According to vdW-DF2, monoclinic Nb10GaGe (space group C2/m, no. 12) has a density of states within about 0.4 eV of the Fermi energy of 0.964 states/eV per atom.

At the HSE06 hybrid DFT level, monoclinic ordered W0.375Mo0.625 (space group C2, no. 5) (lattice fixed to that of Ta3Mo5) shows a density of states within about 0.2 eV of the Fermi energy of 0.436 states/eV per atom.

At the HISS level, cubic PbTiF6 (space group Fm-3m, no. 225) (uniaxial ε_[001] = +3%, ε_⊥ = 0) shows a computed bandgap energy of 6.22 eV.

According to HSE06 hybrid DFT, tetragonal K2BaTa2O7 (space group I4/mmm, no. 139) (remark: doubtful: it includes the strain energy of another functional's geometry) has a formation energy from the elements of -2.84 eV per atom.

According to GGA-PBEsol, GeC (space group R-3m) (+3% biaxial strain in the (10-10) plane) has a computed lowest direct bandgap of 1.414 eV.

According to HSE06 hybrid DFT, monoclinic Ca6Se3TeS2 (space group C2/m, no. 12) has a computed lowest direct bandgap of 2.852 eV.

At the TM level, tetragonal Y5In (space group P4/mmm, no. 123) shows a computed bandgap energy of 0.00 eV.

According to HSE06 hybrid DFT, orthorhombic CsRb2KF4 (space group Imm2, no. 44) (lattice fixed to that of CsRb2AgF4) has a computed bandgap energy of 6.75 eV.

At the HSE06 hybrid DFT level, monoclinic ordered La2Se0.75S2.25 (space group Pm, no. 6) shows a formation energy from the elements of -2.40 eV per atom.

According to GGA-PBEsol, rhombohedral Mg3Ga2O6 (space group R3m, no. 160) (lattice fixed to that of Mg3In2O6) has a computed bandgap energy of 1.58 eV.

At the GGA-PBEsol level, monoclinic barium indium oxide (Ba2In2O5) (space group C2/m, no. 12) shows an effective mass of electrons of 0.29 m_e.

According to HSE12s, CaEu2La3Zn3In3 (space group Imm2) has a computed bandgap energy of 0.00 eV.

At the DFT-LDA level, tetragonal RuCu (space group P4/mmm, no. 123) (remark: without LO-TO splitting) shows a highest Γ-point phonon frequency of 265 1/cm.

According to r2SCAN0, LaO2 (space group Amm2) has a computed bandgap energy of 5.34 eV.

At the GGA-PBEsol level, orthorhombic Ag2HgPbS2Se2 (space group Fmm2, no. 42) (remark: metallic, and in good metals electrons carry most of the heat; the lattice part leaves out scattering by electrons, so may be too high) shows a lowest ω_opt(Γ) (< 0 if imaginary) of 25.37 1/cm, a mean phonon thermal conductivity κ_ph at a temperature of 300 K of 0.830 W/(m K) and an average lattice thermal conductivity of the isotopically pure crystal at 300 K of 0.832 W/(m K).

According to r2SCAN+D3(BJ), rhombohedral Ba3Bi2O8 (space group R-3m, no. 166) has an effective mass of electrons of 0.37 m_e.